Q: What does DFT-PBEsol give for TaWN2 (tantalum tungsten nitride) (space group Imm2, #44)?
A: The DOS within ~0.4 eV of EF is 0.354 states/eV per atom.

Q: What does DFT-PBE give for a Pb substitutional on Al (next to 9 Al, 2 Mo and 3 Ru) in intermetallic MoRuAl4 (space group Cmmm, #65) (1 in 24)?
A: The DOS within ~0.4 eV of EF is 0.794 states/eV per atom.

Q: What does DFT-PBEsol give for Pb substituting for Sb in NiSbS (space group P213) (25% Pb)?
A: The DOS within ~0.4 eV of EF is 0.464 states/eV per atom.

Task: estimate the DFT-PBEsol result for Bi substituting for Ta in TaMoSe4 (space group P-6m2) (1 in 4).
Answer: DOS within ~0.4 eV of EF 0.270 states/eV per atom

Task: estimate the DFT-PBEsol result for Nb8CN7 (space group P-3m1).
Answer: DOS within ~0.4 eV of EF 0.273 states/eV per atom

Q: What does DFT-PBE give for W3Ru3AlSi2 (tungsten ruthenium aluminum silicide) (space group P-62m, #189)?
A: The DOS within ~0.4 eV of EF is 0.823 states/eV per atom.

Q: What does DFT-r2SCAN give for ZrTaTe4 (zirconium tantalum telluride) (space group P-3m1, #164)?
A: The DOS within ~0.4 eV of EF is 0.453 states/eV per atom.

Task: estimate the DFT-PBE result for FeB-type manganese monoboride.
Answer: DOS within ~0.4 eV of EF 0.555 states/eV per atom, spin polarization near EF 21.06 % and highest spin magnetic moment among all atomic sites 1.859 μ_B

Task: estimate the revPBE result for Fe4TeSeO12 (space group Cmmm, #65).
Answer: DOS within ~0.4 eV of EF 0.437 states/eV per atom, spin polarization near EF -45.20 % and highest spin magnetic moment among all atomic sites 1.167 μ_B

Task: estimate the DFT-PBEsol result for a neutral C vacancy in CSi3 (space group P3m1, #156) (36-atom cell).
Answer: DOS within ~0.4 eV of EF 0.175 states/eV per atom

Q: What does revTPSS give for a neutral W vacancy in TaW2MoS8 (tantalum tungsten molybdenum sulfide) (space group P-6m2, #187) (36-atom cell)?
A: The DOS within ~0.4 eV of EF is 0.377 states/eV per atom.

Task: estimate the DFT-PBEsol result for a Mn substitutional on Fe (site 2 of 3) in intermetallic Fe5PtNi4 (space group P4/mmm, #123) (20% Mn).
Answer: DOS within ~0.4 eV of EF 0.917 states/eV per atom, spin polarization near EF -26.36 %, total spin magnetic moment of the cell 16.59 μ_B and highest spin magnetic moment among all atomic sites 2.941 μ_B

Q: What does DFT-PBEsol give for an Al substitutional on Ni in B20 nickel monosilicide (space group P213, #198) (25% Al)?
A: The DOS within ~0.4 eV of EF is 0.393 states/eV per atom.

Q: What does optB88-vdW give for intermetallic KHg2 (space group Imma, #74)?
A: The DOS within ~0.4 eV of EF is 0.410 states/eV per atom.

Task: estimate the DFT-r2SCAN result for palladium (space group Fm-3m, #225) (remark: doubtful).
Answer: DOS within ~0.4 eV of EF 1.522 states/eV per atom

Task: estimate the DFT-PBEsol result for Ti3Ta3Al2C4 (titanium tantalum aluminum carbide) (space group P-3m1, #164).
Answer: DOS within ~0.4 eV of EF 0.293 states/eV per atom